Computed values

Q: What does PBE+D4 give for willemite-II Si3N4 (remark: doubtful: it includes the strain energy of another functional's geometry)?
A: The total energy with respect to the P31c structure is 70.11 meV per atom.